DFT results

compound & space group & case & theory & H–P distance in the lowest-energy configuration found [Å] \\
\hline
Mo & No. 229 & H_i–P_Mo defect pair, periodic simulation cell of 108 sites & r2SCAN & 2.91 \\